r2SCAN with HSE06 band edges gives a F-site vacancy (V_{F}) in Ba2Ti4O9F2 (C2/m) (remark: further charges may be stable) a N_unpaired (q = +1) of 0.00 and a N_unpaired (q = 0) of 1. r2SCAN with HSE06 band edges predicts that an As-site vacancy (V_{As}) in ZnAlAsSe (R3m) (in the growth that favours it most) (remark: further charges may be stable) has an E_form at the VBM (q = +3) of 1.01 eV, an E_form at the VBM (q = +2) of 1.66 eV, an E_form at the VBM (q = +1) of 2.09 eV, an E_form at the VBM (q = 0) of 3.32 eV, an E_form at the VBM (q = -1) of 4.51 eV and an E_form at the VBM (q = -2) of 6.99 eV. r2SCAN+rVV10 gives the (010) surface plane of Al(OH)2I·2H2O (C2/c) (outermost layer 2 H, subsurface 2 O) an ESS − EV (filled surface states) of 0.66 eV, an unoccupied surface-state position below the conduction band edge of 0.10 eV and a mean in-plane tensile surface stress of 0.3 N/m. HSE06 predicts that Na hopping between interstitial positions in β-gallia (1+ charge state) has a ΔEm ([0 1 0] direction) of 0.37 eV.